Simulation summary

r2SCAN+rVV10 predicts that wurtzite GaN doped with 8.33% La on the cation sites ((0001) film at -2% biaxial strain, one quasi-random Ga44La4N48 cell, uniform polarization reversal through the layered hexagonal structure) has an average anion displacement relative to the cations of 1.352 Å and a mean effective charge of an anion over its switching displacement of -2.91 e.
r2SCAN+rVV10 gives polar o-ZrO2 co-doped on the cation sublattice with Gd (6.25%) and Nb (6.25%) (stress-free, one quasi-random Zr28Gd2Nb2O64 cell, uniform polarization reversal with the polar and spacer layers swapping roles) an average anion displacement relative to the cations of 0.574 Å and a mean effective charge of an anion over its switching displacement of -1.98 e.
r2SCAN+rVV10 predicts that polar o-ZrO2 with 12.5% of the cations replaced by Sb and 3.12% of the O sites left vacant as compensation (stress-free, one quasi-random Zr28Sb4O62 cell, uniform polarization reversal with the polar and spacer layers swapping roles) has an average anion displacement relative to the cations of 0.464 Å and a mean effective charge of an anion over its switching displacement of -1.88 e.
r2SCAN+rVV10 predicts that polar o-HfO2 co-doped on the cation sublattice with In (6.25%) and Ta (6.25%) (stress-free, one quasi-random Hf28In2Ta2O64 cell, uniform polarization reversal with oxygen crossing the cation planes, through Pbcm) has an average anion displacement relative to the cations of 0.692 Å and a mean effective charge of an anion over its switching displacement of -2.04 e.
r2SCAN+rVV10 gives polar orthorhombic (Pca21) HfO2 with Al on 6.25% of the cation sites, Sc on 6.25% of the cation sites and compensating vacancies on 3.12% of the O sites (stress-free, one quasi-random Hf28Al2Sc2O62 cell, uniform polarization reversal with the polar and spacer layers swapping roles) an average anion displacement relative to the cations of 0.456 Å and a mean effective charge of an anion over its switching displacement of -1.95 e.
r2SCAN+rVV10 gives cerium-doped HfO2 in the polar Pca2_1 phase, Ce on 6.25% of cation sites ((001) film at -2% biaxial strain, one quasi-random Hf30Ce2O64 cell, uniform polarization reversal with the polar and spacer layers swapping roles) an average anion displacement relative to the cations of 0.583 Å and a mean effective charge of an anion over its switching displacement of -2.01 e.
r2SCAN+rVV10 predicts that polar o-ZrO2 with 6.25% of the cations replaced by Al and 1.56% of the O sites left vacant as compensation ((001) film at -1% biaxial strain, one quasi-random Zr30Al2O63 cell, uniform polarization reversal with oxygen crossing the cation planes, through Pbcm) has an average anion displacement relative to the cations of 0.763 Å and a mean effective charge of an anion over its switching displacement of -1.98 e.
r2SCAN+rVV10 predicts that polar o-HfO2 with 3.12% of the cations replaced by Ca and 1.56% of the O sites left vacant as compensation ((111) film at -1% biaxial strain, one quasi-random Hf31CaO63 cell, uniform polarization reversal with the polar and spacer layers swapping roles) has an average anion displacement relative to the cations of 0.559 Å and a mean effective charge of an anion over its switching displacement of -1.95 e.
r2SCAN+rVV10 predicts that polar o-Hf0.5Zr0.5O2 with 6.25% of the cations replaced by Y and 1.56% of the O sites left vacant as compensation ((111) film at +1% biaxial strain, one quasi-random Hf15Zr15Y2O63 cell, uniform polarization reversal through the tetragonal structure) has an average anion displacement relative to the cations of 0.517 Å and a mean effective charge of an anion over its switching displacement of -1.96 e.
r2SCAN+rVV10 gives polar o-ZrO2 co-doped on the cation sublattice with Sc (3.12%) and Nb (3.12%) (stress-free, one quasi-random Zr30ScNbO64 cell, uniform polarization reversal with the polar and spacer layers swapping roles) an average anion displacement relative to the cations of 0.573 Å and a mean effective charge of an anion over its switching displacement of -1.97 e.
r2SCAN+rVV10 predicts that cation–anion codoped Pca2₁ HfO2 (La on 6.25% of cation sites, F on 3.12% of anion sites) (stress-free, one quasi-random Hf30La2O62F2 cell, uniform polarization reversal with the polar and spacer layers swapping roles) has an average anion displacement relative to the cations of 0.549 Å and a mean effective charge of an anion over its switching displacement of -1.90 e.
r2SCAN+rVV10 gives wurtzite-type GaN containing Hf at 18.8% of cation sites and charge-balancing cation vacancies at 6.25% of cation sites (stress-free, one quasi-random Ga36Hf9N48 cell, uniform polarization reversal through the layered hexagonal structure) an average anion displacement relative to the cations of 1.107 Å and a mean effective charge of an anion over its switching displacement of -2.95 e.
r2SCAN+rVV10 gives Pca21-phase ZrO2 doped with 6.25% La and 3.12% Ti (cation-site basis) and containing 1.56% compensating O vacancies (O-site basis) (stress-free, one quasi-random Zr29La2TiO63 cell, uniform polarization reversal through the tetragonal structure) an average anion displacement relative to the cations of 0.518 Å and a mean effective charge of an anion over its switching displacement of -1.97 e.
r2SCAN+rVV10 predicts that germanium-doped Hf0.5Zr0.5O2 in the polar Pca2_1 phase, Ge on 6.25% of cation sites ((001) film at 0% biaxial strain, one quasi-random Hf15Zr15Ge2O64 cell, uniform polarization reversal with oxygen crossing the cation planes, through Pbcm) has an average anion displacement relative to the cations of 0.788 Å and a mean effective charge of an anion over its switching displacement of -2.04 e.
r2SCAN+rVV10 predicts that wurtzite AlN doped with 33.3% Lu on the cation sites ((0001) film at -3% biaxial strain, one quasi-random Al32Lu16N48 cell, uniform polarization reversal through the layered hexagonal structure) has an average anion displacement relative to the cations of 1.278 Å and a mean effective charge of an anion over its switching displacement of -2.90 e.
r2SCAN+rVV10 gives polar orthorhombic (Pca21) ZrO2 with Ce on 6.25% of the cation sites ((001) film at +1% biaxial strain, one quasi-random Zr30Ce2O64 cell, uniform polarization reversal with the polar and spacer layers swapping roles) an average anion displacement relative to the cations of 0.535 Å and a mean effective charge of an anion over its switching displacement of -1.92 e.